Computed values

MoZr2Si2 (space group P4/mbm); r2SCAN; ρ: 6.49 g/cc; formation energy with respect to competing phases: 8 meV/atom; cohesive energy per atom: 6.11 eV atom⁻¹; DOS(E_F): 0.31 per eV per atom
TaSi (space group Immm); r2SCAN; ρ: 10.60 g/cc; formation energy with respect to competing phases: 91 meV/atom; cohesive energy per atom: 6.80 eV atom⁻¹; DOS(E_F): 0.14 per eV per atom
Ni4GeAs3 (space group P63/mmc); r2SCAN; ρ: 7.91 g/cc; formation energy with respect to competing phases: 7 meV/atom; cohesive energy per atom: 4.16 eV atom⁻¹; DOS(E_F): 0.45 per eV per atom
Bi2WO6 (space group C2/m); r2SCAN; ρ: 9.30 g/cc; formation energy with respect to competing phases: 20 meV/atom; cohesive energy per atom: 5.09 eV atom⁻¹; vs experiment: Bi2WO6 (Pca21): density 9.5 g/cm³
Ru8Gd2KSi4As4 (space group P4/mmm); r2SCAN; ρ: 6.72 g/cc; cohesive energy per atom: 5.37 eV atom⁻¹; DOS(E_F): 0.291 per eV per atom
Mg4ZnO5 (space group Cmmm); r2SCAN; ρ: 4.31 g/cc; formation energy with respect to competing phases: 18 meV/atom; cohesive energy per atom: 4.94 eV atom⁻¹
WZnN2 (space group R3m); r2SCAN; ρ: 10.97 g/cc; formation energy with respect to competing phases: 18 meV/atom; cohesive energy per atom: 5.18 eV atom⁻¹
V3Li16S11 (space group R-3m); r2SCAN+rVV10; ρ: 2.27 g/cc; formation energy with respect to competing phases: 43 meV/atom; cohesive energy per atom: 3.92 eV atom⁻¹
La6N5F (space group C2/m); r2SCAN; ρ: 6.92 g/cc; formation energy with respect to competing phases: -32 meV/atom; cohesive energy per atom: 5.87 eV atom⁻¹; DOS(E_F): 0.25 per eV per atom
La3GeN (space group Pm-3m); r2SCAN; ρ: 6.59 g/cc; formation energy with respect to competing phases: 44 meV/atom; cohesive energy per atom: 5.13 eV atom⁻¹; DOS(E_F): 0.61 per eV per atom
Sn4Pt3Ni (space group P-3m1); PBEsol; ρ: 12.10 g/cc; formation energy with respect to competing phases: -1 meV/atom; DOS(E_F): 0.40 per eV per atom
Mg4Se3Br2 (space group Fdd2); r2SCAN+rVV10; ρ: 4.04 g/cc; formation energy with respect to competing phases: 3 meV/atom; cohesive energy per atom: 3.59 eV atom⁻¹
M'-YTaO4 (space group P2/c); r2SCAN; ρ: 7.52 g/cc; formation energy with respect to competing phases: -65 meV/atom; cohesive energy per atom: 7.44 eV atom⁻¹; vs experiment: YTaO4 (M' monoclinic, P2/c): density 7.55 g/cm³ (lightly doped phosphor)
CsHf12B16Bi7 (space group P3m1); r2SCAN+rVV10; ρ: 10.46 g/cc; formation energy with respect to competing phases: 51 meV/atom; cohesive energy per atom: 6.32 eV atom⁻¹; DOS(E_F): 0.18 per eV per atom
Pd3Cs2S4 (space group Fmmm); PBEsol; ρ: 5.07 g/cc; formation energy with respect to competing phases: -88 meV/atom; vs experiment: Pd3Cs2S4 (C2/m): density 5.07 g/cm³ (X-ray)
ordered Ba0.5Ca0.5Sn (space group Pmn21); r2SCAN; ρ: 4.95 g/cc; formation energy with respect to competing phases: 41 meV/atom; cohesive energy per atom: 3.42 eV atom⁻¹; DOS(E_F): 0.34 per eV per atom